Computed values

Calculations on a Si atom (in C6H16NSi; bonded to N and 2 C, and to O of the surface) of the adsorbed product of the step O-H* + SiMe3(NEt2) → O-SiMe2(NEt2)* + CH4 on amorphous SiO2 with 4.1 OH per nm² (coverage 0.69 per nm²) with PBEsol ΔSCF on r2SCAN+rVV10 geometries (remark: not checked against measurements; one small patch, and a learned potential made the glass; the surface is metastable, as it has a lower form; the product may have lower forms) yield a core-level Si 2p3/2 binding-energy shift (relative to Si bonded to N and 3 C in gaseous SiMe3(NEt2)) of 1.10 eV. Calculations on a Si atom (bonded to 2 N and 2 C) of intact adsorbed SiMe2(NMe2)2 on amorphous Al2O3 with 7.2 OH per nm² (coverage 0.90 per nm²) with HSE06 ΔSCF on r2SCAN+rVV10 geometries (remark: not checked against measurements; one small patch, and a learned potential made the glass; the surface is metastable, as it has a lower form) yield a XPS chemical shift of Si 2p3/2 relative to silicon bonded to 2 N and 2 C in gaseous BDMADMS of 1.02 eV. Calculations on a Si atom (bonded to 3 H and N, and to O of the surface) of intact adsorbed SiH3(NMe2) on amorphous InGaZnO4 with 6.9 OH per nm² (coverage 0.86 per nm²) with PBEsol ΔSCF on r2SCAN+rVV10 geometries (remark: not checked against measurements; one small patch, and a learned potential made the glass; the surface is metastable, as it has a lower form; partly dissociated, with a bond stretched by over 18%) yield a core-level Si 2p3/2 binding-energy shift (relative to Si bonded to 3 H and N in gaseous SiH3(NMe2)) of -1.02 eV. With HSE06 ΔSCF on r2SCAN+rVV10 geometries, we obtain for a Si atom (bonded to 3 H and N, and to 2 O of the surface) of intact adsorbed trisilylamine on HfO2(-111) (monoclinic, hydroxylated, 2.3 terminal OH nm⁻² + 2.3 bridging OH nm⁻²) (coverage 0.76 per nm²) (remark: not checked against measurements) a ΔBE(Si 2p3/2) vs. Si bonded to 3 H and N in SiH3(NSi2H6)(g) of -1.17 eV.